Computed values

1T-PtSe2 (space group P-3m1), -1.5% biaxial strain in the (0001) plane by LDA => wavenumber of the lowest-lying optical phonon at the Brillouin zone centre (negative if imaginary) 168.8 cm-1
magnesium zinc tin selenide (MgZnSnSe₄) (space group I4̄) by PET-MAD-S 1.6 (machine-learned potential) => bulk elastic modulus 32 GPa
Pt3Pd2Ge2Si3 (space group Cmmm) by PBE (remark: doubtful: it includes the strain energy of another functional's geometry) => formation energy from the elements -0.16 eV/atom
MoSSe, sheet by rSCAN => computed Eg (direct) 1.632 eV
SnGe₆SeTe₆ (space group Cm) by HSE06@PBE => computed VBM–CBM gap 0.63 eV
iron cobalt oxide (FeCoO₂) (space group P4/mmm), +1.5% biaxial strain in the (001) plane by PBEsol (remark: not the ground state) => out-of-plane strain normal to (001) -1.469 %
Cu2InAlO4 (space group C2/m), +0.5% biaxial strain in the (010) plane by PBEsol => unit-cell edge length a 11.57 angstrom, lattice constant b 3.040 angstrom, c 5.452 angstrom, crystallographic density Dx 5.822 g/cm³, mean nearest-neighbour distance 1.894 angstrom, minimum distance from O to its nearest neighbors 1.845 angstrom
Cu-Al compound CuAl₃ (space group Pm3̄m) by PBE => wavenumber of the lowest-lying optical phonon at the Brillouin zone centre (negative if imaginary) 108.7 cm-1
Ni-In-Bi compound Ni₆InBi (space group Pmm2) by PBEsol (remark: doubtful) => density of electronic states g(E) within roughly 0.2 eV on either side of the Fermi level 0.840 states/eV per atom
SnSi2 (space group Imma) by SevenNet-l3i5 (machine-learned potential) => mean atomic volume 24.7 Å^3/atom
Th-Ni compound ThNi₅ (space group P6/mmm), -0.75% biaxial strain in the (0001) plane by LDA => density of electronic states g(E) within roughly 0.2 eV on either side of the Fermi level 1.175 states/eV per atom, spin polarization ratio near the Fermi energy -12.20 %, maximum spin magnetic moment on a single atom 0.150 μ_B
HfSnSi₂O₈ (space group I4̄m2) by SevenNet-l3i5 (machine-learned potential) => Voigt–Reuss–Hill shear modulus 90.67 GPa, aggregate Young's modulus Y (VRH) 236.5 GPa, C11 367.2 GPa, C12 60.03 GPa, C13 140.4 GPa, C33 418.5 GPa